{"formula": "PF3", "sg": "Ama2", "case": "at 1.5 GPa", "xc": "HSE06+D3(BJ)", "lowest optical phonon at the zone centre (negative if imaginary) [cm⁻¹]": 55.59}